Within r2SCAN+rVV10, HBr adsorbed on β-Si3N4(0001) with 6.0 Cl and 6.0 NH per nm² (coverage 0.67 per nm², intact) is found to have a net Bader charge on the adsorbate of -0.01 e and a vacuum level shift on adsorption of 0.18 eV. Ga-site Al adjacent to a F interstitial in monoclinic InGaZnO₄ (indium gallium zinc oxide) (space group P2/m) (ordered cation arrangement, net magnetization 3 μB (q = +2), 2 μB (q = +1)) was studied in r2SCAN (remark: the same atoms are lower as another defect; one charge would lose its carrier to a band; depends on the cell's size; such barriers missed their lab check, and real ones can be far lower), where its Marcus capture barrier (hole capture at charge +1) equals 0.37 eV. Within PBEsol on HSE06 geometries, Mg on a lattice site adjacent to N on a lattice site in cubic diamond (carbon) (charge +1, spin 1, about C3v symmetry, nucleus: C with 4 C at 1.52 to 1.55 Å, 2.32 Å from the atom with the most spin, mean of 6 alike) is found to have an isotropic ¹³C hyperfine coupling a of 10.2 MHz, an axial ¹³C hyperfine coupling b (A∥ = a + 2b) of 2.44 MHz and a net spin on the atom (in its Voronoi cell) of 0.036 electrons. Within PBEsol, N migration along the Σ9 (221)[11̄0] symmetrical tilt grain boundary in fcc Ir (remark: the same calculation in r2SCAN missed its lab check) is found to have a migration barrier of the interstitial N (along [1-10]) of 0.66 eV and a migration barrier of the interstitial N (along [11-4]) of 2.08 eV. Within CCSD(T)//ωB97X-D3(BJ), the gas-phase protolysis Al(CH3)2Cl + CH3SH → Al(CH3S)(CH3)2 + HCl is found to have a reaction enthalpy at 298 K of 59.0 kJ/mol. the reaction AlH3(N(CH3)3)* → AlH3* + N(CH3)3* on Al-terminated D023-ZrAl3(110) was studied in rev-vdW-DF2 (remark: this method missed its lab check), where its activation barrier from the adsorbed reactant equals 0.71 eV and its energy of the transition state relative to the gas-phase reactant equals -1.02 eV. Cd on Ti's site in RuTi (space group Pm-3m) was studied in r2SCAN, where its Bader charge of Cd equals 0.05 e, its magnetic moment of Cd equals 0 μB, its relaxation volume equals 3.4 Å³, its shortest Cd-Ru distance equals 2.74 Å and its shortest Cd-Ti distance equals 3.02 Å. An O atom (bonded to 2 Ga and 2 Zn; 3.63 Å from the defect) at an O vacancy holding two H (charge 0; as two H on metals; the missing O was bonded to 2 In, 1 Ga and 1 Zn; nearest metals Zn at 2.1 Å, In at 2.2 Å, Ga at 2.3 Å, In at 2.4 Å and In at 3.3 Å) in amorphous indium gallium zinc oxide with an atomic ratio of In:Ga:Zn = 1:2:1 was studied in r2SCAN (remark: not checked against measurements; a learned potential made the glass; with the core hole its sign may differ), where its initial-state O 1s binding-energy shift (relative to its element's mean in the defect-free film) equals 0.36 eV and its initial-state O 1s binding-energy shift (relative to the same atom without the defect) equals -0.07 eV. Co(iPr-amd)2 adsorbed on Si-terminated CoSi2(111) precovered with 2.0 N(CH3)2 per nm² (1.49 nm² cell, iPr-amd: N,N'-diisopropylacetamidinate) was studied in optB88-vdW//rev-vdW-DF2 (remark: the same calculation in rev-vdW-DF2 missed its lab check on clean surfaces), where its adsorption energy (negative if bound) equals -1.78 eV. Within dielectric-dependent range-separated hybrid r2SCAN, Ni_ad on free-standing ML 2H-MoS₂ at 2% tensile biaxial strain is found to have a most stable charge with Fermi level in mid gap of 0.00 e, a highest stable charge of 1 e and a lowest stable charge of 0.00 e. Within PBEsol, the band of the Si-O stretch of O bonded to Hf and Si (mixed with the Hf-O stretch of O bonded to Hf and Si; one mode per cell) at the reacting site before the step O-HfI3* + H → O-HfI2* + HI (earlier: HfI4 binds at O-H and loses I as HI) on α-cristobalite SiO2(101) with 4.9 single silanols per nm² (1.6 nm² cell) (remark: such values missed their lab check in r2SCAN+rVV10) is found to have a harmonic wavenumber of 996 cm-1. Within RPBE, Cu diffusion along the Σ13 (510)[001] symmetric tilt grain boundary in fcc Al (remark: the same calculation in r2SCAN missed its lab check) is found to have an activation energy including any defect formation (along [001]) of 0.37 eV. Within r2SCAN, a C-on-Si antisite defect adjacent to Si-site Sc in 4H-carborundum (space group P6₃mc) (4H polytype, charge -1, C1 symmetry, local vibrational mode: the highest of 5, mostly of atoms other than the defect's C, in a phonon gap) is found to have a share of the mode's kinetic energy (on a C 1.65 Å from the defect's C) of 0.37, a share of the mode's kinetic energy (on a C 1.71 Å from the defect's C) of 0.16 and a share of the mode's kinetic energy (on the defect's C) of 0.05. Within PBEsol, a single Os adatom on W(100) (remark: the same calculation in r2SCAN+rVV10 missed its lab check on barriers) is found to have a hopping diffusion barrier in the easiest direction of 2.014 eV, a hopping diffusion barrier in the second easiest direction of 2.136 eV and a barrier for exchange with a surface atom of 1.680 eV. Within DD-r2SCAN, Zn-site Re in wurtzite zinc monoxide (space group P6₃mc) (spin state with total moment 2 μB for defect charge +3 and 3 μB for defect charge +2) (remark: such barriers missed their lab check, and real ones can be far lower) is found to have a classical capture barrier from the configuration-coordinate curves (hole capture at charge +2) of 0.21 eV. Within PBEsol ΔSCF on HSE06 geometries, an O atom (bonded to 4 Zr at 2.11 to 2.50 Å; 2.1 Å from the defect's centre; 4.4 Å into the amorphous ZrO2 from the interface) at an O vacancy (charge +2; 5.5 Å into the amorphous ZrO2 from the interface) in a stack of amorphous ZrO2 on amorphous Al2O3 (remark: atoms' shifts narrowly missed their lab check; one small model of the interface; includes a wider rearrangement of the stack) is found to have a core-level O 1s binding-energy shift (relative to the mean line inside the amorphous ZrO2 without the defect) of 0.60 eV, an initial-state part of the O 1s shift (relative to the mean line inside the amorphous ZrO2 without the defect) of 0.61 eV and a final-state (screening) part of the O 1s shift (relative to the mean line inside the amorphous ZrO2 without the defect) of -0.01 eV. Within ωB97M-V//ωB97X-D3(BJ), the gas-phase dissociative electron attachment e⁻ + Zr(OMe)4(NCMe) → Zr(OMe)4⁻ + MeCN (NCMe: acetonitrile) (remark: not checked against measurements) is found to have a thermochemical threshold energy at 0 K of 0.82 eV. Within LDA, Ruddlesden-Popper Ba4Hf3O10 ((001) film at +2% biaxial strain, space group Cmce, the ideal Ruddlesden-Popper cell's axes a ≤ b, single domain at 0 K and fixed strain) (remark: not checked against measurements; functionals give different space groups) is found to have a mean static permittivity of 53.7, a static permittivity normal to the film of 22.2, a static permittivity along a of 69.5, a static permittivity along b of 69.5 and a static permittivity along c of 22.2. Within optB86b-vdW on r2SCAN geometries, vacancy-mediated migration of Ga in hexagonal TiB₂ (titanium diboride) (space group P6/mmm) (substitutional on the Ti site, paired with a Ti vacancy, chemical potentials limited by the elemental phases or spontaneous vacancy formation, competing compounds neglected) (remark: the same calculation in r2SCAN missed its lab check; may not be converged with the cell's size; an upper bound; diffusion in real samples may be far faster) is found to have an activation energy of diffusion with equilibrium vacancies (Ti-rich) of 10.19 eV and an activation energy of diffusion with equilibrium vacancies (B-rich) of 6.90 eV. aqueous Si-O scission with the H₃PO₄/H₃O⁺ pair as the etchant (Si(OSiH₃)₂(OH)-OH cluster for SiO₂) (1 M pre-complexed etchant, +3 explicit H2O, associative route) was studied in B3LYP-D4/C-PCM (remark: this method missed its lab check), where its Gibbs energy rise at 25 °C (between the two points that set ωB97M-V's barrier) equals 69.2 kJ/mol. Ir on 1L 1T-SnS₂ (one adsorbed atom) was studied in transition-state theory on rev-vdW-DF2 (remark: the same calculation in r2SCAN+rVV10 missed its lab check on barriers; the prefactor is assumed, and may be tenfold off), where its rate per path of hopping in the easiest direction (25 °C) equals 1.4e-24 s⁻¹, its rate per path of hopping in the easiest direction (100 °C) equals 4.1e-17 s⁻¹, its rate per path of hopping in the easiest direction (250 °C) equals 1.4e-08 s⁻¹ and its rate per path of hopping in the easiest direction (400 °C) equals 0.00082 s⁻¹. An O monovacancy adjacent to a H interstitial in θ-aluminium oxide (space group C2/m) (charge 0, spin 1/2, on the O site with 3 Al at a mean 1.79 Å, about Cs symmetry, nucleus: Al with 3 O at 1.76 to 1.80 Å and 1 H at 1.93 Å, with the most spin, mean of 2 alike) was studied in HSE06 (remark: this charge is never the stable one), where its quadrupole coupling eQVzz/h of ²⁷Al equals 14.1 MHz, its field-gradient asymmetry η equals 0.09, its net spin on the atom (in its Voronoi cell) equals 0.241 electrons, its net s spin on the atom (in its PAW sphere) equals 0.046 electrons, its net p spin on the atom (in its PAW sphere) equals 0.057 electrons and its net d spin on the atom (in its PAW sphere) equals 0.019 electrons. Within ωB97M-V/SMD//B3LYP-D4, the oxidation of the Si–Si bond in the silicon cluster model Si(SiH₃)(OH)₂-SiH₃ by HO₂⁻ in aqueous solution (etchant 1 mol dm⁻³, 1 additional explicit solvent water, stepwise oxidation) (remark: this method missed its lab check; with so few waters the separated reactants lie too high, so the etchant seems too reactive) is found to have an electronic energy of the reactant complex relative to the separated reactants of -67.7 kJ/mol, an electronic energy of the intermediate relative to the separated reactants (adduct) of -75.3 kJ/mol, an electronic energy of the second transition state relative to the separated reactants (Si-O forms, Si-Si breaks, O-O breaks and H transfer) of -56.0 kJ/mol and an electronic energy of the product complex relative to the separated reactants of -621.5 kJ/mol. the dissociation of adsorbed SiHCl₃ into adsorbed SiHCl₂ and Cl on the F-covered, Si-terminated NbSi₂(101̄2) surface (16.3 F nm⁻²) (1.53 nm² surface supercell) was studied in rev-vdW-DF2 (remark: this method missed its lab check on clean surfaces' barriers; the surface itself rearranges; the layer rearranges into a higher form than its reference, and a lower one may exist; an adsorbed state may be short-lived; the layer has a lower arrangement that the search missed; the barrier may be too high, as the path starts above the reactants' lowest state; may include a further rebuilding of the surface), where its reverse activation barrier from the separately adsorbed products equals 2.64 eV.